First-principles data

In4S3 in Pnnm, carriers: holes, level: amset-hse06, length: 16, thickness: 5, oxide: 1, gates: 2, supply: 0.7, off: -8
functional: HSE06
subthreshold swing (SS) of the p-channel transistor: 79 mV per decade
p-MOSFET drain-induced barrier lowering: 113 mV/V
channel hole mobility in the transport direction: 101 cm²/(V s)
POP scattering rate for channel holes: 88.3 per ps

indium(II) sulfide in C2/m, carriers: holes, level: amset-hse06, length: 16, thickness: 5, oxide: 1, gates: 2, supply: 0.7, off: -8
functional: HSE06
subthreshold swing (SS) of the p-channel transistor: 75 mV per decade
p-MOSFET drain-induced barrier lowering: 84 mV/V
channel hole mobility in the transport direction: 95.2 cm²/(V s)
POP scattering rate for channel holes: 47.8 per ps